{"formula": "Nb2WB2", "sg": "P4/mbm", "xc": "r²SCAN", "formation energy [eV/atom]": -0.69}
{"formula": "La2FeRuAs2O2", "sg": "P-4m2", "xc": "r²SCAN", "formation energy [eV/atom]": -2.01}